VWC (P3m1) by SevenNet-l3i5 (machine-learned potential) -> volume 12 Å³/atom
CdHg2STe2 (P3m1) by Stillinger-Weber (force field) -> shear modulus (Hill average) 18.50 GPa, Young's modulus (Hill average) 49.25 GPa, elastic constant C11 75.98 GPa, elastic constant C12 37.30 GPa, elastic constant C13 33.09 GPa, elastic constant C33 78.42 GPa
Ga4Al3P7 (R3m), biaxially strained by +2% in the (0001) plane by GGA-PBE -> energy relative to the unstrained cell 8.911 meV/atom, mean in-plane stress, positive in tension 3.421 GPa
Si3C2Sn (P3m1), at a pressure of 4 GPa by LDA (remark: doubtful: the k-mesh, or the interpolation on it, may be too coarse) -> density of states within about 0.2 eV of the Fermi level 0.301 states/eV per atom
HfZr2Se6 (C2/m), +0.8% uniaxial strain along [100] by PBE+D3(BJ) -> longest distance from Hf to its first shell of neighbours 2.670 Å, mean transverse strain -0.140 %
GaAlNP (P3m1), biaxially strained by +1.6% in the (0001) plane by GGA-PBE -> volume 16 Å³/atom
La2Sb (I4/mmm) by GGA-PBE -> lattice constant a 4.653 Å, lattice constant c 18.23 Å, density 6.722 g/cm³, mean distance to the nearest neighbour 3.323 Å, shortest distance from Sb to its first shell of neighbours 3.339 Å, longest distance from Sb to its first shell of neighbours 3.424 Å [experiment: a = 4.626, c = 18.06 Å (powder, 298 K, X-ray diffraction), density 6.87 g/cm³ (298 K, X-ray density)]
GeSc4Te7 (P-3m1) by rev-vdW-DF2 -> theoretical band gap 0.4 eV